{"compound": "trigonal O9Si2V2", "space_group": "P-3m1", "method": "DFT-PBE", "density ρ [g cm⁻³]": 2.16, "cohesive energy [eV per atom]": 6.20}
{"compound": "cubic Li2PtZr", "space_group": "F-43m", "method": "DFT-PBE", "density ρ [g cm⁻³]": 7.61, "decomposition energy (negative if stable) [meV per atom]": 89, "cohesive energy [eV per atom]": 4.20, "D(EF) [per eV per atom]": 0.85}
{"compound": "rhombohedral CaHfN2", "space_group": "R-3m", "method": "DFT-PBE", "density ρ [g cm⁻³]": 7.77, "cohesive energy [eV per atom]": 6.27}
{"compound": "CsCo3O6", "space_group": "C2", "method": "r2SCAN+U", "density ρ [g cm⁻³]": 4.65, "decomposition energy (negative if stable) [meV per atom]": -7}
{"compound": "trigonal Cl6MoRbV", "space_group": "P3m1", "method": "r2SCAN+U", "density ρ [g cm⁻³]": 2.74, "decomposition energy (negative if stable) [meV per atom]": 15}
{"compound": "monoclinic BiClO2Sr", "space_group": "P2_1/m", "method": "r2SCAN+rVV10", "density ρ [g cm⁻³]": 5.62, "decomposition energy (negative if stable) [meV per atom]": 29, "cohesive energy [eV per atom]": 4.57}
{"compound": "double perovskite Ba2NiO6W", "method": "DFT-PBE", "density ρ [g cm⁻³]": 7.58, "decomposition energy (negative if stable) [meV per atom]": 31, "cohesive energy [eV per atom]": 5.86}
{"compound": "orthorhombic Cu2O5Sr2", "space_group": "Pmmm", "method": "DFT-r2SCAN", "density ρ [g cm⁻³]": 5.71, "decomposition energy (negative if stable) [meV per atom]": 77, "cohesive energy [eV per atom]": 4.58, "D(EF) [per eV per atom]": 0.42}
{"compound": "perovskite GdNiO3", "space_group": "Pnma", "method": "DFT-r2SCAN", "density ρ [g cm⁻³]": 8.17, "decomposition energy (negative if stable) [meV per atom]": -66, "cohesive energy [eV per atom]": 5.90, "D(EF) [per eV per atom]": 0.11}
{"compound": "orthorhombic Co3P3Re2Ti", "space_group": "Amm2", "method": "DFT-r2SCAN", "density ρ [g cm⁻³]": 10.81, "decomposition energy (negative if stable) [meV per atom]": 50, "cohesive energy [eV per atom]": 5.48, "D(EF) [per eV per atom]": 0.26}
{"compound": "hexagonal BIr", "space_group": "P-6m2", "method": "DFT-PBE", "density ρ [g cm⁻³]": 15.46, "decomposition energy (negative if stable) [meV per atom]": 25, "cohesive energy [eV per atom]": 6.98, "D(EF) [per eV per atom]": 0.44}
{"compound": "tetragonal Be3Ni5", "space_group": "P4/mmm", "method": "DFT-r2SCAN", "density ρ [g cm⁻³]": 7.32, "decomposition energy (negative if stable) [meV per atom]": 21, "cohesive energy [eV per atom]": 4.66, "D(EF) [per eV per atom]": 0.52}